First-principles data

Formula  Case  Theory  Remark  Ir–C interatomic distance (4 closest C neighbours) [Å]  Ir–C bond-stretching force constant (4 nearest C neighbours) [eV/Å²]
zinc-blende silicon carbide  Ir on the Si site, charge state +1  GGA-PBEsol  from a small supercell, whose images affect the defect strongly  1.97  12.0